Computed values

(010)-oriented ordered InP0.25As0.75 surface (space group Cm), slab thickness = 8.5 Å / LDA / electron affinity 4.18 eV
NaScS2 (space group R-3m), (11-20) surface, 7.4 Å film / HISS / electron affinity 2.53 eV
Cs2BaCd2O4 (space group C2/m), (010) surface, 5.9 Å film / SCAN+rVV10 / electron affinity 1.68 eV
fergusonite LuNbO4 (space group C2/c), (010) surface, 10.8 Å film / GGA-PBEsol / electron affinity 3.83 eV
InSbSe (space group Pm), nanosheet, thickness of 2 layers / GAM (remark: doubtful) / electron affinity 3.63 eV
(11-20)-oriented ordered MgS0.5Te0.5 surface (space group R3m), slab thickness = 8.5 Å / mTASK / electron affinity 1.20 eV
(100)-oriented K2NaSbO4 surface (space group I-4), slab thickness = 9.2 Å / HISS+SOC / electron affinity 2.68 eV
(010)-oriented Sr2Sc2O5 surface (space group C2/m), slab thickness = 8.2 Å / r²SCAN+rVV10 / electron affinity 1.09 eV